Simulation summary

Al4C4Hf [P-3m1, trigonal], temperature: 300, mass of: Hf, mass: 27.0 / Boltzmann equation in PET-MAD, on a structure that the potential relaxed and DFT didn't, with Hf's mass set to 27 / average fractional linewidth Γ/ω at T = 300 K from the ML-potential phonon BTE with a fictitious mass for one atomic species 0.73 % / relative coherence contribution to the lattice thermal conductivity at 300 K (BTE, machine-learned potential, mass of one element modified) 0.82 % / four-phonon scattering fraction for heat-carrying phonons at 300 K (BTE, MLIP, one element's mass changed) 2.6 % / phonon MFP at 50% κ_L accumulation at 300 K from the MLIP-based BTE with the atomic mass of one element modified 77.5 nm